First-principles data

1. trigonal GePt6Si2 (P31m, No. 157), +2.25% (0001) biaxial strain, out-of-plane dimension fixed: r2SCAN+rVV10 density of states within about 0.2 eV of the Fermi level 0.167 states/eV per atom, energy relative to the unstrained cell 17.51 meV/atom, mean in-plane stress, positive in tension 7.991 GPa
2. monoclinic GeNi3Pd3Si2 (Pm, No. 6), uniaxial strain ∥ [100]: +3%: DFT (PBEsol) density of states within about 0.2 eV of the Fermi level 0.246 states/eV per atom, energy relative to the unstrained cell 4.221 meV/atom, uniaxial stress, positive in tension 3.310 GPa